scalar-relativistic Hartree-Fock predicts that a free pair of neutral lanthanum and mercury atoms (lowest potential curve found, separated-atom asymptote set to zero) (remark: not checked against measurements) has a two-body interaction energy at 2.6 Å separation of 1.311 eV, a two-body interaction energy at 2.8 Å separation of 0.660 eV and a two-body interaction energy at 3 Å separation of 0.345 eV.
r2SCAN+rVV10 predicts that rock-salt ZnO doped with 33.3 at.% Ca (cation basis) (unstressed, disorder represented by a single Zn32Ca16O48 quasirandom cell) (remark: this method missed its lab check) has a total energy relative to the wurtzite structure of 4.5 meV per formula unit.